DFT results

At the r²SCAN+rVV10 level, a free-standing (101) film of 8 cation layers cut from polar orthorhombic (Pca21) HfO2 (polar axis c, bare) (remark: not checked against measurements; includes the effect of the field from its faces' net charge; it may have no barrier to the lower form; only metastable) shows an excess normal force per unit width per face along the 5.01 Å cell edge (positive in tension) of -3.12 N/m, a surface excess stress per side of the slab, at right angles to the 5.01 Å cell axis (negative if compressive) of 2.71 N/m and an abs. excess shear stress (per face, along the 5.01 Å cell axis) of 0.11 N/m.
At the scalar-relativistic MP2 level, the Sb + Xe system (two neutral atoms in free space) (vs. Ecm, classical scattering on the repulsive part of V(r), lowest state found) (remark: not checked against measurements) shows a cross section for momentum transfer at an energy of 100 eV of 6.20 Å² and a cross section for momentum transfer at an energy of 300 eV of 3.86 Å².
At the unimolecular rate theory on ωB97M-V//PBE0-D3(BJ) level, gaseous Al(CH3CH(CH2)CH3)2(MeCp) (10 Pa in 100 Pa of N2) (remark: this method missed its lab check on main-group rates) shows a log10(k_tot/s⁻¹) for one-step unimolecular decomposition at 100 °C of -7.2, a log10(k_tot/s⁻¹) for one-step unimolecular decomposition at 200 °C of -3.0, a log10(k_tot/s⁻¹) for one-step unimolecular decomposition at 300 °C of -0.1, a log10(k_tot/s⁻¹) for one-step unimolecular decomposition at 400 °C of 1.8 and a temperature for a total one-step unimolecular decomposition rate of 0.01 s⁻¹ of 230 °C.
According to r²SCAN+rVV10 with HSE06 band edges, Cl_i in zinc-blende InP (remark: a lower state may be missing) has a highest stable defect charge state of 1 e and a lower limit of the stable charge states of -1 e.
According to r²SCAN+rVV10, PhSH adsorbed on amorphous SiO2 with 2.1 OSiMe3 and 2.1 OH per nm² (coverage 0.69 per nm², intact) (remark: not checked against measurements; one small patch, and a learned potential made the glass) has an E_slab+ads − E_slab − E_ads,free of -0.62 eV.
At the harmonic transition-state theory on r²SCAN+rVV10//rev-vdW-DF2 level, the reaction Cu(CF3C(O)CC(CF3)O)(hfac)* → Cu(hfac)* + CF3C(O)CC(CF3)O* on Cu(111) (hfac: hexafluoroacetylacetonate) (remark: the same calculation in rev-vdW-DF2 missed its lab check on barriers; the saddle has no imaginary mode on a rigid slab) shows a 200 °C forward rate constant, log10(k/s⁻¹) of 10.2, a 300 °C forward rate constant, log10(k/s⁻¹) of 10.5, a 400 °C forward rate constant, log10(k/s⁻¹) of 10.8 and a log10 of the backward rate constant in site⁻¹ s⁻¹ at 300 °C and unit coverages of 11.8.
At the r2SCAN level, interstitial H in a non-crystalline In-Ga-Zn mixed oxide (In:Ga:Zn = 1:2:1 by moles of metal) (171-atom cell, configuration 7, Fermi energy at the conduction band edge, ½H2 reference) (remark: a learned potential made the glass; not checked against measurements) shows a formation energy E^f[X^q] of the lowest-energy site, q = +1 of -0.87 eV and a minimum formation energy across sites in the -1 charge state, excluding non-hydride configurations at -1 of 0.59 eV.
At the r2SCAN level, Cl_O in monoclinic ZrO2 (charge -1, on the O site with 3 Zr at 2.05 to 2.16 Å, atom: O with 4 Zr at 2.06 to 2.28 Å, 4.4 Å from the defect) shows a ground-state q_Bader(O) of -1.34 e and a Bader charge difference Δq of O (defective minus pristine crystal) of 0.02 e.
According to r²SCAN+rVV10, the reaction H* + H* → H2(g) (recombinative desorption) at neighbouring atoms of two dimers in one row (Si-H and Si-H) on otherwise clean Ge(001)-2×1, with its top layer of Si (2.56 nm² cell) (remark: a bare dimer is flat rather than buckled in some state; a state with two lone dangling bonds may have a lower, spin-polarized form) has a change in zero-point energy on reaction to the separated products of -0.16 eV.
According to optB88-vdW//rev-vdW-DF2, the reaction SiHCH3* → CH3* + SiH* on Si-terminated hexagonal MoSi2(10-11) (remark: the same calculation in rev-vdW-DF2 missed its lab check) has a forward activation barrier from the adsorbed reactant of 1.05 eV.
According to r²SCAN on r²SCAN+rVV10 geometries, Ta substituting for Al at the 180° domain wall on (21-30) in wurtzite AlN (IDB* model, kink interval 2½ cells, step mechanism: kink motion, charge: +2, wall area per defect: 82 Å²) (remark: not checked against measurements) has a pristine-wall migration barrier for the same area of wall of 1.027 eV.
At the HSE06 on r²SCAN geometries level, an O atom (bonded to 2 In, 1 Ga and 1 Zn at 1.90 to 2.35 Å) in a-InGaZnO4 (low density, 5.24 g/cc) (sample 7, generated by quenching, no defect introduced) (remark: such values missed their lab check; a learned potential made the glass) shows a nuclear quadrupole coupling constant C_Q of ¹⁷O of 5.17 MHz.